Computed values

## alpha-cristobalite GeO<sub>2</sub>, cobalt at the germanium position, 1 in 8
PBEsol results
net spin moment of the cell: 5 μB
largest spin moment on one atom: 2.977 μB

## tetragonal Ni<sub>3</sub>AgAl<sub>4</sub>(110) surface (space group P4/mmm, No. 123), 4.1 Å film
r2SCAN+rVV10 results
surface energy: 1.75 J/m2